With r²SCAN+rVV10//rev-vdW-DF2, we obtain for the reaction H2* + I* → HI* + H* on Al-terminated Al3Ta(110) precovered with 6.5 I per nm² (A = 1.4 nm²) (remark: the same calculation in rev-vdW-DF2 missed its lab check on clean surfaces' barriers; the surface itself rearranges; the layer rearranges into a lower form than its reference; the layer has a lower arrangement that the search missed; the layer rearranges into a higher form than its reference, and a lower one may exist; only an estimate, as no saddle converged) an E$_{a}$,rev (from separately adsorbed products) of 1.23 eV. Calculations on the reaction H2O* + O* → 2 OH* on Si-terminated NbSi2(10-12) precovered with 13.7 O per nm² (A = 1.53 nm²) with optB88-vdW//rev-vdW-DF2 (remark: the same calculation in rev-vdW-DF2 missed its lab check on clean surfaces' barriers; the surface itself rearranges; the layer has a lower arrangement that the search missed; the layer rearranges into a higher form than its reference, and a lower one may exist; may include a further rebuilding of the surface; the barrier may be too low, as DFT didn't follow the whole path) yield an E$_{a}$,rev (from separately adsorbed products) of 3.03 eV. Calculations on N$_{2}$H$_{4}$* → 2 NH$_{2}$* on Cp-precovered Mo(321) (2.4 Cp/nm²) (A = 1.67 nm²) with rev-vdW-DF2 (remark: this method missed its lab check on clean surfaces' barriers; the layer rearranges into a lower form than its reference; the layer has a lower arrangement that the search missed) yield an E$_{a}$,rev (from separately adsorbed products) of 3.55 eV. With optB88-vdW//rev-vdW-DF2, we obtain for O$_{2}$* → 2 O* on O-precovered Rh(111) (9.9 O/nm²) (A = 1.01 nm²) (remark: the same calculation in rev-vdW-DF2 missed its lab check on clean surfaces' barriers; the layer rearranges into a higher form than its reference, and a lower one may exist; the search may have missed a lower arrangement of the layer) an E$_{a}$,rev (from separately adsorbed products) of 2.14 eV. With RPBE//rev-vdW-DF2, we obtain for the HCOOH* → HCO* + OH* step on chd-precovered Ru(0001) (1.9 chd nm⁻²) (1.59 nm² cell, chd: 1,3-cyclohexadiene) (remark: an adsorbed state may be short-lived) an E$_{a}$,rev (from separately adsorbed products) of 0.84 eV. With RPBE//rev-vdW-DF2, we obtain for the reaction SiH2Cl2* → SiH2Cl* + Cl* on Ni/Si-terminated NiSi(111) precovered with 1.9 Me-amd per nm² (1.54 nm² cell, Me-amd: N,N'-dimethylacetamidinate) (remark: the layer rearranges into a higher form than its reference, and a lower one may exist; the search may have missed a lower arrangement of the layer; getting through the layer probably has a higher barrier; an earlier saddle may be higher) an E$_{a}$,rev (from separately adsorbed products) of 2.30 eV. With rev-vdW-DF2, we obtain for dissociation of adsorbed SiHCl$_{3}$ into adsorbed SiHCl$_{2}$ and adsorbed Cl on Si-terminated MnP-type RhSi(011) (axes b < a < c) precovered with 12.6 Si atoms/nm² (A = 1.58 nm²) (remark: this method missed its lab check on clean surfaces' barriers; the surface itself rearranges; the search may have missed a lower arrangement of the layer; the saddle is mainly another motion than the bond's breaking) an E$_{a}$,rev (from separately adsorbed products) of 1.24 eV. Calculations on H$_{2}$* → 2 H* on aluminum/rhodium-terminated RhAl(110) precovered with 3.0 N(CH$_{3}$)$_{2}$* per square nanometre (A = 1.01 nm²) with RPBE//rev-vdW-DF2 yield an E$_{a}$,rev (from separately adsorbed products) of 0.58 eV, an energy of the activated complex relative to the reactant in the gas phase of -0.13 eV and a TS energy shift, covered minus clean surface, gas-referenced of 0.15 eV. With rev-vdW-DF2, we obtain for the SiH$_{3}$Cl* → SiH$_{3}$* + Cl* reaction on tmm-precovered (2.1 tmm/nm²) RuSi(110) of CsCl type with Ru/Si termination (0.97 nm² cell, tmm: trimethylenemethane) (remark: this method missed its lab check on clean surfaces' barriers; the barrier may be too high, as the path starts above the reactants' lowest state; the path may rise further; only an estimate, as no saddle converged) an E$_{a}$,rev (from separately adsorbed products) of 0.61 eV and an energy of the activated complex relative to the reactant in the gas phase of -1.11 eV. Calculations on Cl transfer to the surface (SiHCl$_{3}$* → SiHCl$_{2}$* + Cl*) on the Si-terminated (112) slab of tetragonal MoSi$_{2}$ with a preadsorbed F layer of 14.5 atoms nm⁻² (A = 1.24 nm²) with r²SCAN+rVV10//rev-vdW-DF2 (remark: the same calculation in rev-vdW-DF2 missed its lab check on clean surfaces' barriers; the surface itself rearranges; the layer rearranges into a higher form than its reference, and a lower one may exist; an adsorbed state may be short-lived; the layer has a lower arrangement that the search missed; may include a further rebuilding of the surface) yield an E$_{a}$,rev (from separately adsorbed products) of 2.99 eV. Calculations on the elementary step Si$_{3}$H$_{8}$* → SiH$_{3}$SiH$_{2}$SiH$_{2}$* + H* on the Si termination of Mo$_{3}$Si(110) at 14.8 nm⁻² F precoverage (A = 1.35 nm²) with optB88-vdW//rev-vdW-DF2 (remark: the same calculation in rev-vdW-DF2 missed its lab check on clean surfaces' barriers; the surface itself rearranges; the layer rearranges into a lower form than its reference; the layer has a lower arrangement that the search missed; counts from the reactant's rearranged layer; the top may be too high, as its layer is in a higher form than the reactant's; may include a further rebuilding of the surface) yield an E$_{a}$,rev (from separately adsorbed products) of 0.89 eV. With rev-vdW-DF2, we obtain for Si$_{2}$H$_{6}$* scission to SiH$_{3}$SiH$_{2}$* + H* over Ni-terminated δ-phase Ni$_{2}$Si (100) (lattice axes b < a < c) carrying 2.9 preadsorbed PF$_{3}$ per nm² (A = 1.05 nm²) (remark: this method missed its lab check on clean surfaces' barriers; the layer rearranges into a higher form than its reference, and a lower one may exist) an E$_{a}$,rev (from separately adsorbed products) of 0.19 eV, an energy of the activated complex relative to the reactant in the gas phase of -2.71 eV and a TS energy shift, covered minus clean surface, gas-referenced of 0.28 eV. Calculations on the surface reaction Si$_{3}$H$_{8}$(ads) → SiH$_{3}$SiH$_{2}$SiH$_{2}$(ads) + H(ads) on Co/Si-terminated CoSi(100) initially covered with CO at 3.4 per nm² (A = 1.17 nm²) with RPBE//rev-vdW-DF2 (remark: an adsorbate has partly split; the top lies below the separated reactants or products) yield an E$_{a}$,rev (from separately adsorbed products) of 0.58 eV. Calculations on the Si$_{2}$H$_{6}$* → SiH$_{3}$SiH$_{2}$* + H* step on IrSi(011) with Si termination, axes b < a < c, and 5.1 F per nm² preadsorbed (A = 1.57 nm²) with RPBE//rev-vdW-DF2 (remark: a bond is so stretched that an adsorbate may be little more than its pieces) yield an E$_{a}$,rev (from separately adsorbed products) of 1.72 eV. With rev-vdW-DF2, we obtain for the dissociation of adsorbed CH$_{3}$CHCH$_{2}$ into adsorbed CH$_{2}$CHCH$_{2}$ and H on CO-precovered Ir(211) (7.3 CO per nm²) (A = 1.09 nm²) (remark: this method missed its lab check on clean surfaces' barriers; the layer rearranges into a higher form than its reference, and a lower one may exist; the layer rearranges into a lower form than its reference; the layer has a lower arrangement that the search missed; the barrier may be too high, as the path starts above the reactants' lowest state) an E$_{a}$,rev (from separately adsorbed products) of 0.68 eV. Calculations on dissociation of adsorbed SiH$_{4}$ into SiH$_{3}$* and H* on Si-terminated CoSi$_{2}$(111) bearing 1.3 ⁱPr-amd per nm² (1.49 nm² cell, iPr-amd: N,N'-diisopropylacetamidinate) with RPBE//rev-vdW-DF2 yield an E$_{a}$,rev (from separately adsorbed products) of 1.78 eV and an energy of the activated complex relative to the reactant in the gas phase of 1.48 eV.